Simulation summary

r2SCAN meta-GGA run on tetragonal HgPd12Hf3 (P4/mmm), C interstitial (C_i) finished: interstitial carbon binding energy = -2.03 eV, partial atomic volume of a single added C atom = 7.8 Å³, M_tot(host cell + one C atom) − M_tot(host cell) = 0.00 μ_B
r2SCAN meta-GGA run on SrPbO3 (P-1) finished: shear elastic modulus = 30 GPa, Young's modulus E = 79 GPa
r2SCAN meta-GGA run on double perovskite MoCoBa2O6, (100)-oriented surface, slab: large finished: DFT-r2SCAN OH adsorption energy = -0.987 eV
r2SCAN meta-GGA run on rhombohedral CdPb3Se4 (R-3m) finished: net magnetization = 0.00 μB per atom
HSE06 hybrid DFT run on monoclinic CoLa16O16Se3S8 (Cm) finished: theoretical band gap = 1.61 eV
r2SCAN meta-GGA run on tetragonal Ga2Fe5Si (I4/mmm), (114)-oriented surface finished: electron work function = 4.65 eV
HSE06 hybrid DFT run on Zn4Se3S (R3m) finished: theoretical minimum direct energy gap = 2.40 eV, theoretical band gap in the presence of spin-orbit coupling = 2.26 eV, mass per unit volume = 4.93 g/cc, energy relative to the most stable decomposition products = 10 meV atom⁻¹
RPBE run on orthorhombic CuSc3 (Pnma), (031)-oriented surface finished: energy of hydrogen adsorption with the revised Perdew–Burke–Ernzerhof (RPBE) functional = -1.11 eV
HSE06 with spin-orbit coupling where it matters, averaged at 300 K, over all directions run on AgGaTe2 (I-42d) finished: HSE06 mean hole effective mass m_h* = 0.39 m_0
r2SCAN meta-GGA run on orthorhombic ZnPdY2 (Amm2) finished: mass per unit volume = 6.33 g/cc, energy relative to the most stable decomposition products = 21 meV atom⁻¹, crystal binding energy relative to isolated atoms = 4.09 eV per atom, total DOS at the Fermi energy = 0.86 per eV per atom
r2SCAN meta-GGA run on tetragonal CdNa2SiO4 (I-42m) finished: bulk modulus B = 86 GPa
r2SCAN meta-GGA run on phenakite-type MoLi2O4 finished: E_f = -2.32 eV per atom; vs experimental value: formation enthalpy = -1521 kJ/mol, or -2.252 eV/atom (hexagonal)